crystal & case & method & remark & isotropic ¹¹⁹Sn hyperfine coupling a [MHz] & axial ¹¹⁹Sn hyperfine coupling b (A∥ = a + 2b) [MHz] \\
\hline
rutile tin dioxide & substitutional yttrium impurity at the tin site (Y$_\text{Sn}$), charge 0, spin 1/2, about Cs symmetry, nucleus: Sn with 6 O at 1.99 to 2.14 Å, 2.14 Å from the atom with the most spin & DD-PBE0 on HSE06 geometries & the isotropic part lacks core polarization & 119 & 4.47 \\